Simulation summary

GGA-PBE gives yttrium orthoniobate (#14) (-2.4% uniaxial strain along [001]) (remark: doubtful: the differences between the cells may be largely numerical noise or rounding) a conduction-band effective mass of 0.69 m₀.

GGA-PBE predicts that titanium tantalum nitride (TiTaN₂) (#141) (remark: without LO-TO splitting) has a highest phonon wavenumber at q = 0 (without LO–TO splitting) of 569 1/cm.

GW (G₀W₀@PBE) gives zinc magnesium iron hydride (ZnMgFeH₆) (#216) a computed VBM–CBM gap of 2.77 eV.

GGA-PBEsol gives MgHf2O5 (Cmcm) (+2.25% uniaxial strain along [001]) a length of lattice vector a of 3.920 Å, a unit cell dimension b of 10.20 Å, a unit-cell parameter c of 10.59 Å, a volumetric mass density of 7.233 g/cm3, a mean distance to the closest neighbouring atom of 2.010 Å and a distance from magnesium to the closest atom in its first coordination shell of 2.011 Å.

GGA-PBE predicts that TaRuN2 (P-3m1) has a computed VBM–CBM gap of 0.00 eV.

GGA-PBEsol predicts that ordered Sn₀.₂₅Ge₀.₂₅Si₀.₅O₂ (#35) (+1.2% uniaxial strain along [100]) has an average volume per atom of 9.3 A^3/atom.

rSCAN predicts that GeHf₃O₈ (#65) has a computed lowest direct bandgap of 2.893 eV.

GGA-PBEsol gives potassium bismuth hafnium oxide (KBiHf₂O₆) (#38) an average volume per atom of 13.9 A^3/atom.

GGA-PBEsol gives CuAu-ordered In₀.₅Ga₀.₅P (remark: doubtful) a static relative permittivity of 13.9.

GGA-PBEsol gives scandium ruthenium germanide (ScRuGe₂) (#225) an E_form of -0.47 eV atom⁻¹.

HSE predicts that HfTiS4 (P-4m2) has a computed VBM–CBM gap of 1.04 eV.

r²SCAN gives HgCd₂SeTe₂ (#156) (-0.75% biaxial strain in the (0001) plane) a length of lattice vector a of 4.527 Å, a unit-cell parameter c of 11.19 Å, a volumetric mass density of 6.353 g/cm3, a mean distance to the closest neighbouring atom of 2.743 Å, a distance from tellurium to the closest atom in its first coordination shell of 2.810 Å and a longest center-to-vertex distance in the Te coordination polyhedron of 2.845 Å.

GGA-PBE gives AlTaO4 (Cmmm) (remark: doubtful: it includes the strain energy of another functional's geometry) an E_form of -2.83 eV atom⁻¹.

GGA-PBEsol predicts that PbSrZr2O6 (Fm-3m) has an average volume per atom of 14.2 A^3/atom.

GGA-PBEsol predicts that a two-dimensional (2D) nanosheet of Sc₂SeTe₂ (-1.2% uniaxial strain in its plane, at right angles to a shortest lattice vector) (remark: doubtful) has a conduction-band effective mass of 0.48 m₀.

GLLB-SC predicts that H₂YGaO₄ (#6) has a conduction-band effective mass of 0.43 m₀.

GGA-PBE gives yttrium scandium gallium nitride (YSc₃GaN₅) (#8) (remark: doubtful: it includes the strain energy of another functional's geometry) an E_form of -1.43 eV atom⁻¹.

GGA-PBE gives TiIrAl intermetallic (#156) an E_form of -0.43 eV atom⁻¹.

LAK gives sodium iron tin oxide (NaFeSn₂O₆) (#15) (remark: not the ground state) a maximum local spin moment of 4.160 Bohr magnetons.

GGA-PBE predicts that a two-dimensional (2D) nanosheet of SnHfSeS₃ (+0.8% uniaxial strain in its plane, at right angles to a shortest lattice vector) (remark: doubtful: the gap is so narrow that the bands may be inverted) has a reciprocal of the direction-averaged inverse hole effective mass of 0.375 m₀.

r²SCAN gives TaVMoC3 (P3m1) an E_form of -0.39 eV atom⁻¹.

GGA-PBE gives ruthenium palladium germanide (RuPdGe₂) (#4) an E_form of -0.32 eV atom⁻¹.

GGA-PBE gives ordered Hf₀.₄Zr₀.₆Se₂ (#166) an average volume per atom of 22.3 A^3/atom.

r²SCAN+rVV10 predicts that hexagonal GST147 (#164) (-1.2% biaxial strain in the (0001) plane) has an E_strained − E_unstrained of 2.366 meV/atom and an average of the two in-plane principal stresses (tension taken as positive) of -1.000 GPa.